DFT results

hexagonal HgGeN2 [P-6m2, no. 187], on the lattice of HgSiN2 by vdW-DF (remark: doubtful) → total DOS at the Fermi energy 0.418 states/eV per atom
trigonal Cs4WTeO6 [P3, no. 143] by DFT-LDA → bulk elastic modulus 27 GPa
Ti2NbMo3 [Cmmm], -2.4% biaxial strain in the (001) plane by MACE-MPA-0 (machine-learned potential) → cell volume per atom 15.9 Å3/atom
orthorhombic CuGaO2 [Pna2_1, no. 33], -1% biaxial strain in the (100) plane by PET-OMat-S (machine-learned potential) → E(ε) − E(0) 1.272 meV atom⁻¹, average in-plane stress (σxx + σyy)/2 (tensile > 0) -1.633 GPa